crystal, space group, theory, result
HfTcSn, "I4/mmm, no. 139", r²SCAN, 5d orbital population per Hf atom (occupied states) 2.9; centroid of the occupied Hf 5d PDOS (EF = 0) -2.54 eV; 4d orbital population per Tc atom (occupied states) 6.2; centroid of the occupied Tc 4d PDOS (EF = 0) -2.36 eV; 5s orbital population per Sn atom (occupied states) 1.4; centroid of the occupied Sn 5s PDOS (EF = 0) -8.03 eV
RbBeScSe3, "Cmcm, no. 63", r2SCAN+rVV10, ΔE(VB1–VB2) 0.17 eV